First-principles data

When Fe substituting for Ge (3-fold site) in ZrGe2N4 (space group R3m) (1 in 8) is calculated with TPSS, the net spin moment of the cell is 3.999 μB and the largest spin moment on one atom is 3.140 μB. We ran r²SCAN on a Sn_As center in CsZnAs (space group C2/m, monoclinic) (1 out of 12) (remark: doubtful) and found that its net spin moment of the cell is 0.333 μB and its largest spin moment on one atom is 0.067 μB.